Compound & Space group & System & Method & Remark & Result \\
\hline
CoAl$_2$F$_9$ & P-3m1 & - & r²SCAN & doubtful: the run may have ended in a false, metastable or unconverged electronic or spin state & near-Fermi-level density of states (DOS, window half-width ≈ 0.4 eV) 0.228 states/eV per atom \\
Sc$_3$SnCN & P-3m1 & neutral scandium vacancy (VSc) (next to 6 N), 36-atom cell & r2SCAN+SOC & doubtful & near-Fermi-level density of states (DOS, window half-width ≈ 0.4 eV) 0.325 states/eV per atom \\
RbKCdO2 & I4mm & - & HSE06 & - & computed direct band gap 2.991 eV \\
InAl5Sb6 & Pm & neutral Sb vacancy (site 5 of 6), 24-atom cell & HSE03 & doubtful & total magnetization of the cell 0.000 μB; highest spin moment of any atom 0.000 μB \\
ordered MoSSe$_{0.5}$Te$_{0.5}$ & C2/m & - & rVV10 & - & m$_h$* (harmonic average over directions) 1.118 m0; Hill-averaged shear modulus G$_H$ 27.97 GPa; E$_{VRH}$ 70.35 GPa; ν$_{VRH}$ 0.258 \\
TaNb$_4$CN$_4$ (110) & I4mm & 6.6 Å film & r²SCAN & - & near-Fermi-level density of states (DOS, window half-width ≈ 0.2 eV) 0.499 states/eV per atom \\
α-arsenic telluride & - & scandium at the tellurium position (ScTe) (site 1 of 3), 1 in 18 & PET-OMat-S (machine-learned potential) & doubtful: it includes the strain energy of another functional's geometry & energy of substitution -0.43 eV \\
Sr$_2$Al$_3$Sn & R-3m & silicon at the aluminum position (SiAl), 1 in 12 & r²SCAN & - & near-Fermi-level density of states (DOS, window half-width ≈ 0.4 eV) 0.378 states/eV per atom \\
SnGePbSi5 & Cm & - & rev-vdW-DF2 & - & near-Fermi-level density of states (DOS, window half-width ≈ 0.4 eV) 0.071 states/eV per atom \\
tantalum carbosulfide & - & vanadium at the tantalum position in a sheet, 1 in 14 & PBEsol & - & energy of substitution 0.55 eV \\
ordered In$_{0.6}$Al$_{0.4}$P$_{0.6}$Sb$_{0.4}$ & Cm & - & vdW-DF2 & - & electron effective mass m* 0.06 m0 \\
Ca$_3$MoO$_6$ & R-3 & phosphorus at the oxygen position (PO) (site 1 of 2), 1 in 24 & r2SCAN+D3(BJ) & - & total magnetization of the cell 1 μB; highest spin moment of any atom 0.500 μB \\
Hf$_4$CuZn$_3$ (110) & P4/mmm & 6.8 Å film & r2SCAN+D3(BJ) & doubtful & near-Fermi-level density of states (DOS, window half-width ≈ 0.2 eV) 0.928 states/eV per atom \\
Ni$_3$Sn$_2$ (10-11) & R-3m & 8.8 Å film & r²SCAN & - & computed band gap 0.00 eV \\
HfZr$_4$NbN$_6$ & P3m1 & - & r²SCAN & - & a-axis length 3.214 Å; lattice parameter c 15.75 Å \\
SnSi$_{13}$ & Imm2 & - & LDA & - & computed HOMO-LUMO gap 0.103 eV \\
HfZrPd4In2 & P-6m2 & (11-20) surface, 11.2 Å film & rev-vdW-DF2 & - & near-Fermi-level density of states (DOS, window half-width ≈ 0.2 eV) 0.734 states/eV per atom \\
Cs$_2$LiYI$_6$ & Fm-3m & neutral yttrium-on-lithium antisite defect (YLi), 40-atom cell & PBEsol & doubtful & total magnetization of the cell 0.500 μB; highest spin moment of any atom 0.147 μB \\
Y4ZnGa3 & Imm2 & (010) surface, 10.7 Å film & PBEsol & - & near-Fermi-level density of states (DOS, window half-width ≈ 0.2 eV) 1.052 states/eV per atom \\
ordered Cd$_{0.25}$Hg$_{0.75}$Se$_{0.75}$Te$_{0.25}$ & R3m & neutral tellurium-on-cadmium antisite defect (TeCd), 32-atom cell, from the pure elements & HSE06 & doubtful: it includes the strain energy of another functional's geometry & E$_{form}$ 2.81 eV \\
Ti$_3$NbGe$_5$Si$_3$ & P2 & bismuth at the germanium position (BiGe) (next to 4 Ge, 1 Nb, 5 Si and 4 Ti), 1 in 15 & r²SCAN & - & near-Fermi-level density of states (DOS, window half-width ≈ 0.4 eV) 0.313 states/eV per atom \\
CaZrO3 & Cmcm & (010) surface, 20.7 Å film & HSE06 & - & computed direct band gap 2.672 eV \\
purple plague (AuAl$_2$) & - & silicon at the aluminum position (SiAl), 1 in 16 & HSE06 & doubtful: it includes the strain energy of another functional's geometry & energy of substitution 0.93 eV \\
ZrTiTa$_3$Si$_4$ & P2$_1$ & - & PBEsol & - & average volume per atom 15.8 Å³ per atom \\